{"formula": "Cs2Rb2AgAuP2", "sg": "C2", "case": "+1.2% shear strain between [010] and [100]", "xc": "TASK", "calculated band gap [eV]": 1.8}
{"formula": "Ru4Si3Ge", "sg": "R3", "case": "-1.2% uniaxial strain along [1-100]", "xc": "PBEsol+SOC", "remark": "doubtful: the gap is so narrow that the bands may be crossed or inverted", "calculated band gap [eV]": 0.1}
{"formula": "niobium ruthenium iridium oxide (Nb2RuIrO8)", "sg": "Imm2", "xc": "r2SCAN+SOC", "remark": "doubtful: the gap is so narrow that the bands may be crossed or inverted", "calculated band gap [eV]": 0.0}
{"formula": "CdI2-type HfS2", "case": "+1% [0001] uniaxial strain", "xc": "HSE12", "calculated band gap [eV]": 2.2, "measured": "unstrained HfS2 (P-3m1): band gap = 1.96 eV"}
{"formula": "Ba3SSe2", "sg": "Immm", "case": "+3% [001]/[100] shear strain", "xc": "vdW-DF-C09", "calculated band gap [eV]": 2.2}
{"formula": "chromium bismuth telluride (CrBiTe2)", "sg": "R-3m", "xc": "HISS", "calculated band gap [eV]": 0.0}
{"formula": "zinc sulfide (ZnS)", "sg": "P6_3mc", "case": "at a pressure of 5 GPa", "xc": "DFT-HSE06", "calculated band gap [eV]": 3.6, "measured": "ZnS (β, F-43m) at ambient pressure: band gap = 3.6 eV (0 K)"}
{"formula": "manganese germanide (Mn3Ge)", "sg": "I4/mmm", "xc": "LDA (VWN)", "calculated band gap [eV]": 0.0, "measured": "Mn3Ge (phase not stated): band gap = 0 eV (a metal, no gap)"}
{"formula": "Ta2Mn3Co intermetallic", "sg": "R-3m", "xc": "DFT (LDA)", "calculated band gap [eV]": 0.0}
{"formula": "Al2PtRh2IrMn2", "sg": "P-4m2", "case": "ordered P-4m2 structure with 100% unlike-atom pairs", "xc": "HSEsol", "calculated band gap [eV]": 0.0}
{"formula": "AcRuCoO6", "sg": "P-31m", "xc": "DFT-r2SCAN", "calculated band gap [eV]": 0.0}
{"formula": "iron cobalt boride (FeCoB2)", "sg": "Amm2", "xc": "DFT (LDA)", "calculated band gap [eV]": 0.0}